Computed values

HoPdPb in P-62m by r2SCAN, Reuss's bound at 300 K => Reuss bulk modulus KR at 300 K (r2SCAN) 88.9 GPa
matlockite-type SrClF in P4/nmm, tetragonal by r2SCAN, Reuss's bound at 300 K => Reuss bulk modulus KR at 300 K (r2SCAN) 49 GPa; vs measured: bulk modulus = 61 GPa